clean (1̄11)-oriented monoclinic ZrO₂ surface, C atom (bonded to 2 H, C and S) of intact adsorbed BuSH, 0.75 nm⁻² coverage by r²SCAN+rVV10 (remark: at best metastable, as a reacted form is lower) → length of the shortest carbon–hydrogen bond 1.09 Å, longest C–H bond length 1.10 Å, interatomic distance between bonded C atoms 1.52 Å, C-S bond distance 1.82 Å, perpendicular height above the outermost heavy atom of the adsorbate-free substrate 2.0 Å
F-terminated m-HfO₂(1̄11) (18.3 F nm⁻²), C atom (bonded to 3 H, and to Hf of the surface) of intact adsorbed InMe3, 0.76 nm⁻² coverage by r²SCAN+rVV10 (remark: the surface is metastable, as it has a lower form; partly dissociated, with a bond stretched by over 18%; at best metastable, as a reacted form is lower; a bond of the surface opens) → length of the shortest carbon–hydrogen bond 1.09 Å, longest C–H bond length 1.10 Å, adsorbate–surface C–Hf bond length 2.29 Å, perpendicular height above the outermost heavy atom of the adsorbate-free substrate 0.0 Å
β-Si₃N₄(0001) termination carrying 6.0 OH + 6.0 NH per nm², C atom (in C8H25N4Zr; bonded to 3 H and N; one of 8 alike) of reacted Zr(NMe2)4 (turned into C8H25N4Zr (with H from the slab, on O)), 0.67 nm⁻² coverage by r²SCAN+rVV10 (remark: the surface is metastable, as it has a lower form; other products may be lower) → length of the shortest carbon–hydrogen bond 1.09 Å, longest C–H bond length 1.10 Å, C-N bond distance 1.46 Å, perpendicular height above the outermost heavy atom of the adsorbate-free substrate 2.8 Å